Relaxed structures from a DFT study of interstitial Ni at the Ga core of the 30° Shockley partial in GaP (F-43m)

They can include metastable forms and reference structures, such as a clean host or a free molecule. Learned potentials proposed many of the starting structures, and made any amorphous part.

The defect in the dipole's cell (Ga288NiP288), relaxed in r2SCAN:
577
Lattice="20.6184 -18.908 0.9328 19.5518 18.908 -0.8187 0 0 15.4207" pbc="T T T"
P 12.016 9.046 -0.344
Ga 27.62 9.831 -0.275
P 16.534 5.895 -0.174
Ga 25.44 6.672 -0.197
P 18.741 9.033 -0.155
P 25.411 9.029 -0.2
Ga 14.263 9.82 -0.222
P 14.29 12.185 -0.195
P 21.07 2.742 -0.068
Ga 16.599 3.539 -0.111
Ga 23.287 3.529 -0.094
P 23.223 5.888 -0.146
Ga 18.766 6.674 -0.144
Ga 20.968 9.815 -0.15
P 20.97 12.175 -0.115
Ga 16.532 12.971 -0.123
Ga 23.19 12.959 -0.143
P 23.213 15.319 -0.071
Ga 21.18 0.384 0.043
P 16.596 15.332 -0.037
Ga 18.836 16.134 -0.015
P 12.471 -0.441 0.141
Ga 14.626 0.397 0.052
Ga 25.823 -2.742 0.221
P 30.365 -3.426 0.327
Ga 12.492 -2.807 0.278
Ga 10.315 -6.058 0.452
Ga 30.424 -5.817 0.486
P 10.345 -3.743 0.457
P 8.069 -6.736 0.572
Ga 5.864 -2.788 0.689
Ga 32.823 -2.745 0.839
P 5.907 -0.411 0.824
Ga 3.759 0.425 0.93
Ni 30.945 -1.373 1.147
P 39.64 -0.405 1.063
Ga 37.433 0.396 1.122
P 32.923 -0.358 1.236
P 4.059 2.774 1.157
Ga 6.328 3.544 1.22
P 6.385 5.907 1.319
Ga 33.174 3.605 1.441
P 33.203 5.956 1.477
Ga 8.639 6.665 1.499
P 9.214 -0.601 1.617
P 10.985 2.698 1.625
P 30.956 2.911 1.604
Ga 28.758 6.731 1.61
P 28.743 9.077 1.632
Ga 10.895 9.863 1.557
Ga 13.213 3.531 1.732
P 13.162 5.892 1.658
P 26.56 5.901 1.722
Ga 15.402 6.676 1.739
P 15.388 9.037 1.719
Ga 24.301 9.811 1.736
P 28.895 -0.421 1.836
P 17.724 2.747 1.84
P 24.407 2.747 1.837
Ga 19.948 3.53 1.848
Ga 26.617 3.538 1.773
P 19.885 5.888 1.792
Ga 22.109 6.67 1.782
P 22.08 9.029 1.773
Ga 17.623 9.82 1.771
P 17.639 12.181 1.806
P 24.295 12.169 1.766
Ga 19.869 12.97 1.823
Ga 24.538 0.388 1.932
P 19.921 15.331 1.905
Ga 22.146 16.131 1.885
P 15.649 -0.399 2.032
P 22.324 -0.403 1.971
Ga 11.305 0.375 1.994
Ga 17.86 0.392 1.99
P 18.009 -16.141 2.124
Ga 20.232 -15.344 2.091
P 20.231 -3.543 2.106
Ga 15.776 -2.758 2.132
Ga 22.455 -2.76 2.108
P 20.296 -12.983 2.165
Ga 15.865 -12.179 2.222
Ga 22.526 -12.197 2.175
P 15.868 -9.823 2.246
P 22.549 -9.835 2.202
Ga 24.784 -9.054 2.245
Ga 18.088 -9.042 2.203
P 18.066 -6.684 2.187
P 24.776 -6.692 2.219
Ga 20.29 -5.902 2.171
P 13.571 -3.56 2.222
P 26.96 -3.541 2.197
Ga 13.611 -5.92 2.264
Ga 27.014 -5.902 2.286
Ga 9.19 -2.889 2.309
Ga 29.2 -2.784 2.275
Ga 30.931 0.703 2.335
P 29.28 -9.862 2.39
Ga 11.418 -9.074 2.372
P 11.404 -6.724 2.4
P 31.54 -6.662 2.45
Ga 6.957 -5.959 2.513
P 6.974 -3.607 2.563
Ga 7.214 0.392 2.631
Ga 33.8 -5.928 2.665
P 33.879 -3.572 2.768
Ga 36.124 -2.773 2.841
P 2.733 -0.408 2.862
Ga 0.534 0.403 2.919
P 36.318 -0.41 3.03
P 7.499 2.711 3.135
Ga 34.121 0.39 3.152
P 34.25 2.773 3.339
Ga 32.099 6.725 3.425
Ga 9.779 3.447 3.477
P 9.774 5.836 3.459
P 29.858 6.03 3.542
P 12.016 9.043 3.513
Ga 29.887 3.709 3.55
Ga 12.013 6.664 3.561
Ga 14.261 9.819 3.639
Ga 27.632 9.835 3.577
P 14.35 2.742 3.702
P 27.736 2.749 3.688
Ga 16.588 3.529 3.748
P 16.528 5.888 3.682
P 23.23 5.891 3.707
Ga 18.762 6.671 3.712
Ga 25.447 6.681 3.655
P 18.742 9.032 3.7
P 25.417 9.039 3.653
Ga 20.97 9.818 3.705
P 14.287 12.184 3.672
P 20.981 12.181 3.738
Ga 16.526 12.97 3.738
Ga 23.206 12.97 3.711
Ga 27.839 0.36 3.812
P 21.075 2.744 3.784
Ga 23.29 3.531 3.758
P 16.59 15.331 3.834
P 23.258 15.335 3.782
Ga 18.823 16.131 3.849
P 19.003 -0.401 3.908
P 25.625 -0.403 3.891
Ga 14.473 0.392 3.93
Ga 21.21 0.387 3.888
P 21.332 -16.137 4.012
Ga 23.57 -15.34 4.024
Ga 19.112 -2.759 4.024
P 12.23 -0.417 4.039
Ga 16.908 -15.341 4.07
P 16.964 -12.978 4.135
P 23.64 -12.98 4.106
Ga 19.185 -12.192 4.101
P 19.199 -9.83 4.128
Ga 21.427 -9.048 4.126
P 21.41 -6.687 4.108
Ga 16.953 -5.905 4.116
Ga 23.642 -5.908 4.131
P 16.899 -3.547 4.056
P 23.584 -3.549 4.059
Ga 12.439 -2.771 4.137
Ga 25.813 -2.754 4.09
Ga 25.882 -12.2 4.17
P 25.914 -9.834 4.187
Ga 14.759 -9.049 4.185
P 14.738 -6.694 4.176
P 28.17 -6.673 4.243
P 12.547 -9.841 4.268
Ga 28.158 -9.049 4.293
Ga 10.26 -5.901 4.316
P 10.221 -3.509 4.327
P 30.442 -3.482 4.262
P 8.061 -6.718 4.427
Ga 30.416 -5.859 4.352
Ga 5.936 -2.789 4.538
P 6.187 -0.421 4.634
Ga 32.726 -2.739 4.668
Ga 3.94 0.397 4.752
Ga 30.998 0.644 4.79
P 39.578 -0.407 4.933
Ga 37.376 0.399 4.998
P 4.09 2.76 5.002
P 33.044 -0.415 5.086
Ga 6.346 3.532 5.06
P 6.394 5.898 5.163
Ga 33.188 3.622 5.288
P 33.208 5.967 5.339
Ga 8.643 6.661 5.349
P 30.987 2.895 5.439
Ga 10.897 9.852 5.419
P 10.942 2.673 5.505
P 13.15 5.875 5.518
Ga 28.752 6.741 5.493
P 28.74 9.084 5.496
Ga 13.193 3.507 5.597
Ga 26.61 3.539 5.604
P 19.886 5.888 5.645
P 26.556 5.902 5.575
Ga 15.394 6.665 5.595
Ga 22.11 6.669 5.634
P 15.385 9.028 5.575
P 22.079 9.027 5.628
Ga 17.622 9.814 5.625
Ga 24.299 9.807 5.591
P 24.29 12.163 5.627
P 29.06 -0.356 5.734
P 17.728 2.747 5.69
P 24.4 2.747 5.69
Ga 19.952 3.53 5.7
P 17.642 12.176 5.659
Ga 19.873 12.968 5.674
Ga 22.155 16.136 5.727
P 15.67 -0.404 5.829
P 22.305 -0.405 5.837
Ga 17.875 0.391 5.809
Ga 24.51 0.387 5.804
P 19.93 15.33 5.752
Ga 20.224 -15.341 5.949
P 17.999 -16.14 5.983
P 20.292 -12.98 6.022
Ga 22.522 -12.19 6.032
P 18.065 -6.683 6.048
Ga 20.288 -5.903 6.03
P 13.574 -3.566 6.043
P 20.227 -3.544 5.967
P 26.992 -3.521 6.048
Ga 15.777 -2.762 5.971
Ga 22.449 -2.762 5.966
Ga 11.175 0.365 6.044
Ga 15.87 -12.175 6.079
P 15.869 -9.82 6.106
P 22.549 -9.828 6.058
Ga 18.089 -9.041 6.062
Ga 24.787 -9.046 6.103
P 24.784 -6.682 6.074
Ga 13.616 -5.924 6.103
Ga 27.023 -5.888 6.142
Ga 29.235 -2.695 6.098
P 29.281 -9.867 6.245
Ga 11.418 -9.077 6.195
P 11.406 -6.728 6.191
P 31.537 -6.68 6.312
Ga 6.951 -5.971 6.379
Ga 9.158 -2.887 6.377
Ga 33.785 -5.912 6.522
P 6.951 -3.623 6.457
P 33.827 -3.547 6.615
Ga 36.089 -2.767 6.697
P 2.765 -0.4 6.652
Ga 0.559 0.404 6.725
Ga 7.083 0.41 6.685
P 36.268 -0.402 6.924
P 7.462 2.739 7.012
P 9.156 -0.595 7.063
Ga 34.058 0.419 7.055
P 34.237 2.785 7.198
Ga 9.756 3.465 7.347
P 9.766 5.847 7.318
Ga 32.087 6.732 7.284
Ga 29.888 3.604 7.394
P 29.87 5.96 7.39
Ga 12.011 6.664 7.419
P 12.018 9.04 7.371
Ga 27.62 9.831 7.436
P 27.708 2.773 7.538
P 16.535 5.893 7.536
Ga 25.44 6.671 7.511
P 25.411 9.029 7.509
Ga 14.262 9.821 7.49
P 14.288 12.188 7.517
Ga 27.87 0.419 7.618
P 14.373 2.742 7.555
P 21.069 2.742 7.64
Ga 16.599 3.538 7.599
Ga 23.287 3.529 7.614
P 23.223 5.888 7.563
Ga 18.766 6.673 7.566
P 18.742 9.032 7.555
Ga 20.969 9.814 7.56
P 20.972 12.174 7.595
Ga 16.53 12.97 7.587
Ga 23.191 12.959 7.567
P 23.215 15.319 7.64
P 25.659 -0.394 7.724
Ga 21.179 0.384 7.748
P 16.592 15.331 7.672
Ga 18.834 16.133 7.695
P 18.964 -0.4 7.77
Ga 14.626 0.397 7.762
P 21.341 -16.138 7.858
Ga 16.904 -15.344 7.931
Ga 23.579 -15.343 7.867
P 16.88 -3.543 7.913
P 23.592 -3.543 7.909
Ga 19.096 -2.757 7.879
Ga 25.823 -2.748 7.935
P 12.471 -0.441 7.851
P 16.961 -12.98 7.993
P 23.644 -12.982 7.953
Ga 19.183 -12.194 7.959
Ga 25.888 -12.209 8.018
P 19.201 -9.832 7.984
P 25.916 -9.84 8.04
Ga 14.747 -9.046 8.042
Ga 21.428 -9.047 7.983
P 14.722 -6.688 8.034
P 21.414 -6.687 7.963
Ga 16.941 -5.902 7.973
Ga 23.645 -5.903 7.985
Ga 12.492 -2.807 7.988
P 12.525 -9.82 8.126
Ga 28.159 -9.051 8.147
P 28.168 -6.672 8.099
P 30.427 -3.455 8.104
Ga 10.315 -6.058 8.162
Ga 30.409 -5.841 8.196
P 10.346 -3.743 8.168
P 8.069 -6.736 8.283
Ga 5.865 -2.789 8.4
Ga 32.696 -2.705 8.541
P 5.908 -0.411 8.534
Ga 3.76 0.425 8.639
P 39.643 -0.406 8.771
Ga 37.438 0.395 8.829
P 32.867 -0.358 8.943
P 4.06 2.774 8.867
Ga 6.329 3.544 8.93
P 6.385 5.906 9.03
Ga 33.164 3.603 9.156
P 33.199 5.953 9.19
Ga 8.639 6.663 9.211
P 9.214 -0.601 9.327
P 10.986 2.697 9.336
P 30.952 2.886 9.322
Ga 28.756 6.734 9.325
P 28.741 9.079 9.344
Ga 10.895 9.858 9.271
Ga 13.214 3.53 9.444
P 13.163 5.891 9.371
P 26.557 5.903 9.431
Ga 15.402 6.675 9.449
P 15.389 9.036 9.428
Ga 24.301 9.811 9.446
P 17.724 2.746 9.55
P 24.402 2.748 9.545
Ga 26.611 3.541 9.481
P 19.885 5.888 9.502
Ga 22.109 6.67 9.492
P 22.08 9.029 9.484
Ga 17.624 9.819 9.48
P 17.64 12.18 9.515
P 24.296 12.169 9.477
Ga 19.87 12.968 9.533
P 28.884 -0.391 9.586
Ga 24.527 0.389 9.639
Ga 19.948 3.529 9.557
P 19.922 15.33 9.613
Ga 22.147 16.131 9.595
P 15.649 -0.399 9.742
P 22.316 -0.404 9.678
Ga 11.305 0.375 9.705
Ga 17.861 0.391 9.699
P 18.011 -16.143 9.834
Ga 20.233 -15.344 9.801
P 20.225 -3.545 9.813
Ga 15.776 -2.758 9.843
Ga 22.446 -2.761 9.812
P 20.296 -12.983 9.876
Ga 15.862 -12.182 9.934
Ga 22.526 -12.197 9.886
P 22.549 -9.835 9.913
Ga 18.086 -9.045 9.914
P 18.064 -6.686 9.897
P 24.776 -6.69 9.929
Ga 20.287 -5.903 9.881
P 13.571 -3.56 9.933
P 26.967 -3.536 9.903
Ga 29.2 -2.71 9.946
P 15.866 -9.826 9.956
Ga 24.784 -9.053 9.956
Ga 13.611 -5.92 9.974
Ga 27.012 -5.897 9.998
Ga 9.191 -2.889 10.02
Ga 30.937 0.626 9.952
P 29.279 -9.865 10.103
Ga 11.417 -9.073 10.084
P 11.403 -6.723 10.111
P 31.534 -6.67 10.158
Ga 6.957 -5.959 10.223
P 6.975 -3.607 10.274
Ga 7.214 0.392 10.342
Ga 33.786 -5.913 10.366
P 33.836 -3.551 10.454
Ga 36.103 -2.778 10.541
P 2.735 -0.408 10.572
Ga 0.538 0.404 10.627
P 36.338 -0.419 10.74
Ga 34.143 0.359 10.84
P 7.499 2.711 10.845
P 34.248 2.752 11.04
Ga 32.096 6.721 11.137
Ga 9.779 3.446 11.188
P 9.774 5.836 11.17
P 12.016 9.043 11.225
Ga 29.884 3.695 11.26
P 29.857 6.019 11.251
Ga 12.013 6.664 11.273
Ga 14.261 9.823 11.343
Ga 27.631 9.837 11.289
P 14.35 2.742 11.413
P 27.723 2.76 11.4
P 16.529 5.888 11.392
P 23.228 5.891 11.418
Ga 18.763 6.671 11.423
Ga 25.445 6.683 11.364
P 18.742 9.032 11.41
P 25.416 9.041 11.363
Ga 20.971 9.818 11.415
P 14.284 12.188 11.369
P 20.981 12.18 11.449
Ga 16.525 12.969 11.445
Ga 23.206 12.969 11.421
Ga 27.791 0.377 11.524
P 21.073 2.744 11.494
Ga 16.589 3.528 11.458
Ga 23.287 3.531 11.468
P 16.583 15.33 11.532
P 23.258 15.335 11.492
P 19 -0.402 11.619
P 25.595 -0.404 11.603
Ga 14.474 0.392 11.641
Ga 21.206 0.387 11.597
Ga 18.819 16.13 11.553
P 21.334 -16.137 11.722
Ga 23.571 -15.34 11.734
Ga 19.111 -2.76 11.735
P 12.231 -0.417 11.75
Ga 16.903 -15.35 11.778
P 16.96 -12.984 11.845
P 23.641 -12.979 11.817
Ga 19.182 -12.196 11.811
P 19.197 -9.834 11.839
Ga 21.425 -9.05 11.837
P 21.407 -6.69 11.818
Ga 16.952 -5.906 11.827
Ga 23.638 -5.91 11.841
P 23.569 -3.552 11.761
P 16.898 -3.548 11.766
Ga 12.439 -2.77 11.848
Ga 25.792 -2.755 11.786
Ga 25.883 -12.199 11.88
P 25.915 -9.832 11.897
Ga 14.758 -9.051 11.896
P 14.737 -6.696 11.886
P 30.427 -3.444 11.944
P 12.545 -9.844 11.979
Ga 28.159 -9.045 12.003
P 28.17 -6.667 11.952
Ga 10.26 -5.9 12.027
Ga 30.41 -5.831 12.044
P 10.221 -3.509 12.038
P 8.061 -6.717 12.138
Ga 5.936 -2.788 12.249
P 6.187 -0.421 12.344
Ga 32.715 -2.733 12.384
Ga 31 0.618 12.434
Ga 3.94 0.398 12.462
P 39.585 -0.408 12.641
Ga 37.386 0.398 12.709
P 4.09 2.761 12.712
P 33.052 -0.417 12.785
Ga 6.347 3.533 12.771
P 6.395 5.9 12.873
Ga 33.185 3.606 12.992
P 33.207 5.955 13.045
P 30.987 2.866 13.136
Ga 8.644 6.665 13.059
Ga 10.894 9.865 13.124
P 10.943 2.674 13.215
P 13.151 5.876 13.229
Ga 28.753 6.739 13.2
P 28.741 9.083 13.206
Ga 13.194 3.507 13.308
Ga 26.602 3.548 13.315
P 26.553 5.908 13.286
Ga 15.394 6.667 13.304
Ga 22.11 6.669 13.345
P 15.385 9.03 13.281
P 22.079 9.027 13.339
Ga 17.622 9.815 13.334
Ga 24.299 9.807 13.303
P 24.289 12.163 13.338
P 29.046 -0.344 13.419
P 17.729 2.746 13.402
P 24.396 2.748 13.402
Ga 19.952 3.529 13.412
P 19.886 5.887 13.356
P 17.641 12.177 13.368
Ga 19.872 12.969 13.384
Ga 22.153 16.136 13.436
P 15.671 -0.405 13.54
Ga 17.875 0.391 13.521
Ga 24.498 0.388 13.52
P 19.927 15.331 13.459
P 22.296 -0.406 13.55
P 17.999 -16.141 13.691
Ga 20.224 -15.342 13.659
P 20.291 -12.981 13.732
Ga 22.522 -12.19 13.743
Ga 20.287 -5.904 13.74
P 20.226 -3.546 13.678
P 26.954 -3.523 13.737
Ga 15.778 -2.763 13.682
Ga 22.448 -2.762 13.677
Ga 15.867 -12.18 13.788
P 15.868 -9.824 13.816
P 22.548 -9.829 13.768
Ga 18.088 -9.044 13.772
Ga 24.785 -9.047 13.813
P 18.063 -6.685 13.758
P 24.781 -6.684 13.784
Ga 13.616 -5.924 13.814
P 13.574 -3.566 13.754
Ga 29.178 -2.685 13.77
Ga 11.175 0.366 13.755
Ga 11.418 -9.077 13.906
P 11.406 -6.729 13.902
Ga 27.019 -5.886 13.85
P 29.281 -9.863 13.955
P 31.533 -6.661 14.011
Ga 6.95 -5.97 14.09
Ga 9.157 -2.886 14.088
Ga 33.789 -5.922 14.225
P 6.95 -3.623 14.168
P 33.842 -3.562 14.308
Ga 36.101 -2.767 14.403
P 2.764 -0.4 14.363
Ga 0.559 0.404 14.438
Ga 7.082 0.411 14.396
P 36.28 -0.404 14.629
Ga 34.067 0.407 14.75
P 7.461 2.739 14.722
P 9.155 -0.594 14.774
P 34.24 2.779 14.903
P 9.766 5.849 15.027
Ga 32.09 6.728 14.99
Ga 9.756 3.466 15.057
Ga 29.888 3.595 15.085
P 29.873 5.954 15.095
Ga 12.01 6.668 15.127
P 27.705 2.78 15.244
Ga 27.872 0.429 15.31
P 14.373 2.742 15.265
P 25.661 -0.389 15.432
P 18.964 -0.4 15.483
P 21.34 -16.138 15.569
Ga 16.903 -15.344 15.639
Ga 23.579 -15.342 15.577
P 16.882 -3.543 15.624
P 23.593 -3.543 15.622
Ga 19.099 -2.757 15.592
P 16.962 -12.98 15.702
P 23.644 -12.981 15.663
Ga 19.183 -12.193 15.669
Ga 25.889 -12.206 15.728
P 19.201 -9.832 15.694
P 25.918 -9.836 15.75
Ga 21.428 -9.047 15.693
P 14.722 -6.689 15.744
P 21.415 -6.686 15.673
Ga 16.941 -5.903 15.684
Ga 23.646 -5.903 15.696
P 12.526 -9.823 15.834
Ga 14.747 -9.047 15.751
P 28.176 -6.66 15.806
Ga 28.161 -9.041 15.855
